Calculated properties

Compound & Symmetry & Functional & a-axis length [Å] & b [Å] & Lattice parameter c [Å] & Theoretical density [g/cc] & Mean nearest-neighbour (NN) spacing [Å] \\
\hline
RuCoNiSi6 & Imm2, #44 & PBE & 3.823 & 5.575 & 11.59 & 5.205 & 2.339 \\